Calculated properties

formula & symmetry & functional & result \\
\hline
LiMnTiI6 & R3 & PBEsol+DMFT at 600 K, paramagnetic & largest long-time local moment (z component, paramagnetic DMFT) 4.8 μ_B; paramagnetic DFT+DMFT gap 0.5 eV \\
Ruddlesden–Popper Sr3V2O7 & I4/mmm & r²SCAN+U & mass per unit volume 5.24 g/cm3; ΔE vs. competing phases 9 meV atom⁻¹ \\